hexagonal MnIr3 [P-6m2, #187] / r2SCAN meta-GGA / DOS within ~0.4 eV of E_F: 0.925 states/eV per atom
NbRh3 [Pm-3m], Si substituting for Rh, 16.7% Si / GGA-PBEsol / DOS within ~0.4 eV of E_F: 0.821 states/eV per atom
Nb3Mo3PbSi [R3] / r2SCAN meta-GGA / DOS within ~0.4 eV of E_F: 0.441 states/eV per atom
monoclinic YAg8Al4 [C2/m, #12], Li_Ag (12-fold site), 1 in 16 / HSE06 hybrid DFT / DOS within ~0.4 eV of E_F: 0.288 states/eV per atom
Ca2PtSi [R3m], Ir substituting for Pt, 1 in 7 / GGA-PBEsol / DOS within ~0.4 eV of E_F: 0.690 states/eV per atom
tetragonal Ta2Ni4AlGe5 [I4/mmm, #139] / HSE06 hybrid DFT / DOS within ~0.4 eV of E_F: 0.354 states/eV per atom
monoclinic HfSi2 [P21/m, #11] / HSE06 hybrid DFT / DOS within ~0.4 eV of E_F: 0.240 states/eV per atom
hexagonal Mg3In [P63/mmc, #194], Sn_In, 1 in 12 / r2SCAN+rVV10 / DOS within ~0.4 eV of E_F: 0.407 states/eV per atom
hexagonal Y5NiPb3 [P63/mcm, #193], Pb_Y^0 (8-fold site), 36-atom cell / GGA-PBEsol / DOS within ~0.4 eV of E_F: 0.707 states/eV per atom
trigonal Sc3Cu2Zn [P-3m1, #164], V_Sc^0 (next to 4 Cu and 4 Zn), 36-atom cell / HSE06 hybrid DFT / DOS within ~0.4 eV of E_F: 0.590 states/eV per atom
MgPtAl [Pnma], neutral Al interstitial, 24-atom cell / HSE06 hybrid DFT / DOS within ~0.4 eV of E_F: 0.271 states/eV per atom
tetragonal SrMg6Al2 [P4/mmm, #123], V_Mg^0 (site 1 of 3), 72-atom cell / HSE06 hybrid DFT / DOS within ~0.4 eV of E_F: 0.383 states/eV per atom
monoclinic Ta3W2Mo [Pm, #6], V_Ta^0 (next to 5 Ta and 3 W), 36-atom cell / HSE06 hybrid DFT / DOS within ~0.4 eV of E_F: 0.634 states/eV per atom
monoclinic AgCu2Al [Pm, #6] / GGA-PBEsol / DOS within ~0.4 eV of E_F: 0.282 states/eV per atom
Mg2Ga [P-62m], Sn substituting for Mg (13-fold site), 1 in 18 / DFT-LDA (remark: doubtful) / DOS within ~0.4 eV of E_F: 0.327 states/eV per atom
trigonal ordered Sn0.125Ge0.25Si0.625 [P3m1, #156], Co_Si (site 4 of 10), 1 in 30 / DFT-LDA / DOS within ~0.4 eV of E_F: 0.162 states/eV per atom
monoclinic TaMo3Ge4Si4 [Pm, #6], Ga_Si (next to 3 Ge, 3 Mo, 2 Si and 2 Ta), 1 in 8 / r2SCAN+rVV10 / DOS within ~0.4 eV of E_F: 0.281 states/eV per atom
hexagonal Sc3Co2In4 [P-6, #174] / r2SCAN meta-GGA / DOS within ~0.4 eV of E_F: 0.518 states/eV per atom / spin polarization around the Fermi energy: -17.08 % / max. atomic spin moment m_s: 0.945 Bohr magnetons
NiAl [P-3m1] / r2SCAN meta-GGA / DOS within ~0.4 eV of E_F: 1.054 states/eV per atom
SrMgHfPt2 [I-4m2], Au substituting for Pt, 1 in 10 / r2SCAN meta-GGA / DOS within ~0.4 eV of E_F: 0.647 states/eV per atom
rhombohedral Nb3Mo3CuAl [R3, #146], Pt_Cu, 1 in 4 / r2SCAN meta-GGA / DOS within ~0.4 eV of E_F: 0.986 states/eV per atom
orthorhombic HfSnZnN [Cmcm, #63] / optB86b-vdW / DOS within ~0.4 eV of E_F: 0.283 states/eV per atom
tetragonal Nb2VO6 [P42/mnm, #136] / GGA-PBEsol (remark: not the ground state) / DOS within ~0.4 eV of E_F: 0.492 states/eV per atom / spin polarization around the Fermi energy: 32.51 % / max. atomic spin moment m_s: 1.571 Bohr magnetons
monoclinic Sc4ZnS2 [P21/m, #11], N_S, 1 in 8 / r2SCAN meta-GGA / DOS within ~0.4 eV of E_F: 0.577 states/eV per atom
hexagonal TiRh3 [P63/mmc, #194], Ru_Rh, 1 in 18 / r2SCAN+rVV10 / DOS within ~0.4 eV of E_F: 0.812 states/eV per atom
orthorhombic Au3Cu5 [Cmmm, #65] / GGA-PBEsol / DOS within ~0.4 eV of E_F: 0.277 states/eV per atom
orthorhombic TiIrSi [Pnma, #62], Ir_Si^0, 24-atom cell / HSE06 hybrid DFT / DOS within ~0.4 eV of E_F: 0.414 states/eV per atom
trigonal Ta3V8Au [P3m1, #156], v_V^0 (site 3 of 4), 36-atom cell / HSE06 hybrid DFT / DOS within ~0.4 eV of E_F: 0.720 states/eV per atom
rhombohedral Cm3CdO4 [R-3m, #166] / r2SCAN meta-GGA (remark: doubtful) / DOS within ~0.4 eV of E_F: 0.321 states/eV per atom
C49 ZrSi2 / OFR2 / DOS within ~0.4 eV of E_F: 0.275 states/eV per atom
trigonal Ca3Au2Zn2Sb4 [P-3m1, #164], Sb_Zn^0, 44-atom cell / r2SCAN-L / DOS within ~0.4 eV of E_F: 0.155 states/eV per atom
tetragonal Ti4V2C3N3 [P4mm, #99], v_V^0 (next to 5 C and 1 N), 48-atom cell / r2SCAN+D3(BJ)-ATM / DOS within ~0.4 eV of E_F: 0.373 states/eV per atom